{"formula": "AgMg(110) on MoC(10−10) (tungsten carbide structure)", "xc": "r²SCAN+rVV10", "work of separation W_sep [J/m2]": 2.59, "effective work of adhesion min(W_sep, 2γ_metal) [J/m2]": 2.18, "wetting angle θ [deg]": 0, "vertical distance across the interface [Å]": 1.95}
{"formula": "orthorhombic Zn2SnO4(010) [spinel (110)] on top of cubic InP(110)", "xc": "r²SCAN+rVV10", "work of separation W_sep [J/m2]": 1.71, "shortest distance across the interface [Å]": 2.10, "interfacial dipole energy [eV]": -0.0460}